{"formula": "AsH3 on a fluorinated β-Ga2O3(010) slab with 2.9 terminal and 8.7 bridging F per square nanometre", "case": "coverage 0.73 per nm², intact", "xc": "r2SCAN+rVV10", "remark": "the surface is metastable, as it has a lower form; a bond of the surface opens", "deformation energy of the surface [eV]": 0.70, "energy cost of distorting the adsorbate from its free geometry to its adsorbed geometry [eV]": 0.24, "interaction term of the adsorption energy, with adsorbate and surface in their deformed geometries [eV]": -2.16, "E_c^nl contribution to E_ads [eV]": -0.17, "adsorption-induced change in zero-point energy [eV]": 0.11, "top harmonic vibrational wavenumber of the adsorbate [cm^-1]": 2350}
{"formula": "electron-impact production of I⁺ from gaseous TeI with neutral Te and 2 free electrons in the final state", "xc": "ωB97M-V//ωB97X-D3(BJ)", "remark": "not checked against measurements", "thermochemical reaction threshold ΔE(0 K) [eV]": 12.02}
{"formula": "a-InGaZnO (In:Ga:Zn = 3:1:2)", "case": "Zn atom (bonded to 4 O; 3.20 Å from the defect) at an O vacancy holding two H (charge 0; as two H on metals; the missing O was bonded to 2 In and 1 Ga; nearest metals Ga at 1.8 Å, In at 2.1 Å, In at 2.4 Å, Ga at 3.4 Å and Zn at 3.5 Å)", "xc": "r2SCAN meta-GGA", "remark": "such values missed their lab check; a learned potential made the glass", "⁶⁷Zn NMR quadrupolar coupling parameter C_Q [MHz]": 19.8, "asymmetry η_Q of the quadrupole coupling tensor": 0.62}
{"formula": "gas-phase dissociative electron attachment e⁻ + Se(OH)(OEt) → Se(OEt) + OH⁻", "xc": "r2SCAN-D4//ωB97X-D3(BJ)", "remark": "not checked against measurements", "thermochemical reaction threshold ΔE(0 K) [eV]": 1.16}
{"formula": "zinc-blende gallium arsenide", "case": "V_Ga defect, charge -1, spin 1, about C3v symmetry, nucleus: Ga with 4 As at 2.45 to 2.46 Å, 4.86 Å from the atom with the most spin, mean of 3 alike", "xc": "HSE06 hybrid DFT", "remark": "probably depends on the cell's size", "Voronoi spin population of the atom [electrons]": -0.001, "l = 0 projected spin population in the atom's PAW sphere [electrons]": -0.001, "PAW-sphere p spin population of the atom [electrons]": -0.002, "integrated d spin density inside the atomic PAW sphere [electrons]": 0.001}
{"formula": "the Os vacancy on Os/Si-terminated CsCl-type OsSi(110)", "case": "ideal cut", "xc": "RPBE + transition-state theory with r2SCAN vibrations", "remark": "the same calculation in r2SCAN missed its lab check on pure metals' adatoms; this ideal face wouldn't be stable in equilibrium", "log10 of the defect diffusivity perpendicular to [001] in cm²/s at 300 °C": -27.3}
{"formula": "water-solvated [Sn(C2H3O2)(OH)3(H2O)2] complex", "case": "distorted octahedral, singlet, ligand bound by 1 carboxyl O; ligand, in any protonation state: acetate", "xc": "ωB97M-V/SMD//B3LYP-D4 with no outer waters", "Wiberg bond index between Sn and the carboxyl O of the ligand": 0.43, "WBI_min(Sn–OH)": 0.61, "largest Wiberg index between tin and any coordinated OH⁻": 0.62, "smallest Sn–O(water) Wiberg bond index (WBI)": 0.28, "largest Sn–water Wiberg bond order": 0.33}
{"formula": "near-interface O vacancy in Al2O3/4H-SiC(0001)", "case": "3.4 Å into the amorphous Al2O3 from interface 1, the Si face, (0001), of 4H-SiC against Al2O3, at a site bonded to 3 Al", "xc": "TASK", "remark": "one site in one model; includes a wider rearrangement of the stack; not converged with the cell's size; a lower structure may be missing; the same calculation in HSE06 missed its lab check", "effective electron correlation energy, U_eff, of the defect in charge state +1 [eV]": -1.58}
{"formula": "Co replacing Cu at the (112)[1-10] STGB in θ-CuAl2", "case": "one solute atom per 0.83 nm²", "xc": "RPBE", "remark": "not checked against measurements; the fracture surfaces are metastable", "Rice-Wang change in cleavage work per impurity atom (negative when embrittling), impurity at its minimum-energy site on either cleaved surface [eV]": 0.53}
{"formula": "Ca-doped polar orthorhombic ZrO2 (Pca2₁) with Ca on 3.12% of cation sites and charge-compensating vacancies on 1.56% of O sites", "case": "(001) film at -2% biaxial strain, one quasi-random Zr31CaO63 cell, lowest unconstrained path found for polarization reversal in 32 formula units", "xc": "r2SCAN+rVV10", "remark": "not checked against measurements", "polarization reversal barrier [meV per formula unit]": 25.9}
{"formula": "bare NiO(100)", "case": "reaction Ni(hfac)2* + 2 H* (on O) → Ni vacancy holding 2 H + Ni(hfac)2(g) at a top Ni atom (originally bonded to 5 O), 1.38 nm² cell", "xc": "HSE06-D3(BJ)//r2SCAN+rVV10", "remark": "not checked against measurements; a structure isn't fully relaxed; another spin state is close in energy; crowded by its periodic images", "energy to desorb the etch product [eV]": 2.99}
{"formula": "gaseous CrF2", "case": "name: chromium difluoride", "xc": "ωB97X-D3(BJ)", "harm. freq. (mode 1/3, ascending) [cm^-1]": 120, "harm. freq. (mode 2/3, ascending) [cm^-1]": 619, "harm. freq. (mode 3/3, ascending) [cm^-1]": 717}